DFT results

## ZrSn2O6 (space group P42/mnm)
HSE06 results
computed direct gap E_g^dir: 4.35 eV
computed band-gap energy (incl. SOC): 4.35 eV
theoretical density: 6.37 g/cm³
energy above the convex hull of competing phases: 43 meV atom⁻¹

## Sc5Ge3 (space group P63/mcm)
r2SCAN results
net magnetic moment μ: 0.0 Bohr magnetons per atom